1. NiPdSi2(100) surface in Pmn2_1, slab thickness = 11.9 Å: PBEsol surface energy per unit area 1.79 J/m^2
2. MgZn2O3 in P3m1, neutral O vacancy (site 5 of 6), 36-atom cell, from the pure elements: PBE (remark: doubtful: it includes the strain energy of another functional's geometry) formation enthalpy 3.35 eV
3. TaNbCo6 in P4/mmm, Mo substituting for Ta, 1 in 4: MACE-MPA-0 (machine-learned potential) ΔE_sub 0.96 eV
4. SnGeSi6O16 in C2: rigid-ion Morse (force field) cell volume per atom 14.8 Å^3/atom
5. Zr3CN2 in P-3m1, Sc_Zr defect (next to 6 N), 1-in-12 replacement: PBEsol DOS near EF (about ±0.4 eV) 0.263 states/eV per atom
6. BaCO3(001) surface in Pnma, slab thickness = 8.9 Å: LDA electron affinity 0.76 eV
7. Al4P2AsSb in R3m, Te_Sb defect, 1-in-4 replacement: PBE+D3 (remark: doubtful: it includes the strain energy of another functional's geometry) ΔE_sub 0.03 eV
8. WTeS in C2/m: PBE+D3(BJ) (remark: doubtful: the result may have an error that comes from the set-up or the analysis) electron effective mass 0.49 mₑ
9. GeC5(11-20) surface in P3m1, slab thickness = 5.5 Å: rev-vdW-DF2 electron affinity 5.05 eV
10. GaInS3(11-20) surface in R3c, slab thickness = 6.4 Å: r²SCAN electron affinity 4.90 eV
11. TlCsP2S6 in Imm2: PET-OMat-S (machine-learned potential) (remark: doubtful: it relaxed to a cell whose proportions differ from the given one's by over 8%) cell volume per atom 31.9 Å^3/atom
12. ZnZr2 in I4/mmm: LDA DOS near EF (about ±0.4 eV) 0.978 states/eV per atom